We ran DFT (r2SCAN) on C7H6N2 (P21) (pressure: 0.5 GPa) and found that its calculated band gap is 3.6 eV.